## Pca2_1 Hf₀.₅Zr₀.₅O₂(111) ferroelectric capacitor with Ir(111) electrodes under short-circuit boundary conditions, 6 cation planes thick, ordered alloy, fcc Ir strained to fit the film, abrupt single-domain model, polarization counted from cubic fluorite, with 1/2 O added and 1/2 H added for each outermost cation at its top interface, polarized toward the top interface, at the interface that the polarization points toward
r2SCAN+rVV10 results
remark: not checked against measurements; the film reconstructed here
greatest out-of-plane protrusion of the film's O atoms past its interfacial cation layer: 1.28 angstrom

## a shorted capacitor of polar (Pca21) ZrO2 (001) between W(110) electrodes, 8 cation planes thick, bcc W strained to fit the film, abrupt single-domain model, polarization counted from cubic fluorite, with 1/2 O removed and 1/2 N added for each outermost cation at its top interface, polarized away from the top interface, at the interface that the polarization points away from
r2SCAN+rVV10 results
remark: not checked against measurements
greatest out-of-plane protrusion of the film's O atoms past its interfacial cation layer: 1.73 angstrom